Simulation summary

Within G₀W₀@r2SCAN (with r2SCAN's spin-orbit coupling added), BiVO4 (P21/c) is found to have a minimum vertical band gap from one-shot GW with spin-orbit coupling of 3.13 eV and a computed offset of the smallest direct gap above the band gap in G0W0 with SOC of 0.00 eV.